Calculated properties

compound & space group & system & functional & result \\
\hline
SrGe$_2$P$_2$ & R-3m & +0.75% uniaxial strain along [0001] & r²SCAN+rVV10 & mean ε$_{trans}$ -0.134 % \\
Hf$_3$In$_2$ & R-3m & - & PBEsol & average volume per atom 21 A^3/atom \\
ordered Sn$_{0.5}$Ge$_{1.5}$O$_3$ & R3 & - & LDA & m$_e$* 1.17 m₀ \\
SrZn$_2$Sb$_2$ & P-3m1 & - & r²SCAN & electronic density of states near the Fermi level (within about 0.2 eV) 0.022 states/eV per atom \\